Computed values

* Bi2Te3-type indium sesquitelluride in R-3m, no. 166, under uniaxial strain of +2.4% in the [0001] direction, other dimensions fixed: HSEsol density of electronic states g(E) within roughly 0.2 eV on either side of the Fermi level 0.222 states/eV per atom
* InGa4PBi4 in R3m, no. 160: HSEsol volume per atom 29.8 A^3/atom